First-principles data

| Formula | Space group | Functional | Result |
|---|---|---|---|
| MgAg5Sn | C2/c | DFT (r2SCAN) | mean Bader charge (Mg) 1.54 e; mean Bader charge (Ag) -0.35 e; mean Bader charge (Sn) 0.19 e |
| tetragonal Pb4Ga4GeS12 | #114 | DFT (r2SCAN) | mean Bader charge (Pb) 1.13 e; mean Bader charge (Ga) 1.30 e; mean Bader charge (Ge) 1.43 e; mean Bader charge (S) -0.93 e |
| triclinic cobalt nickel germanide (CoNi3Ge2) | #2 | DFT (r2SCAN) | mean Bader charge (Co) 0.01 e; mean Bader charge (Ni) -0.05 e; mean Bader charge (Ge) 0.07 e |
| tetragonal Rh2TeO6 | #136 | DFT (r2SCAN) | mean Bader charge (Rh) 1.52 e; mean Bader charge (Te) 3.33 e; mean Bader charge (O) -1.06 e |
| monoclinic Rb2SiSe4 | #12 | r²SCAN+rVV10 | mean Bader charge (Rb) 0.82 e; mean Bader charge (Si) 2.26 e; mean Bader charge (Se) -0.98 e |
| La2ScAg3 | P4/mmm | DFT (r2SCAN) | mean Bader charge (La) 1.23 e; mean Bader charge (Sc) 1.54 e; mean Bader charge (Ag) -1.33 e |
| triclinic indium tin fluoride (InSnF4) | #2 | DFT (r2SCAN) | mean Bader charge (In) 0.91 e; mean Bader charge (Sn) 2.26 e; mean Bader charge (F) -0.79 e |
| trigonal Cr2S3 (chromic sulfide) | #147 | DFT (r2SCAN) | mean Bader charge (Cr) 1.41 e; mean Bader charge (S) -0.94 e |
| orthorhombic W6B4C | #55 | DFT (r2SCAN) | mean Bader charge (W) 0.88 e; mean Bader charge (B) -0.89 e; mean Bader charge (C) -1.71 e |
| monoclinic intermetallic MnNi6Zn3 | #11 | DFT (r2SCAN) | mean Bader charge (Mn) 0.65 e; mean Bader charge (Ni) -0.22 e; mean Bader charge (Zn) 0.23 e |
| tetragonal intermetallic RbAu3Tl4 | #123 | DFT (r2SCAN) | mean Bader charge (Rb) 0.77 e; mean Bader charge (Au) -0.61 e; mean Bader charge (Tl) 0.26 e |
| La3Rh7P4 | C2/m | DFT (r2SCAN) | mean Bader charge (La) 1.53 e; mean Bader charge (Rh) -0.36 e; mean Bader charge (P) -0.51 e |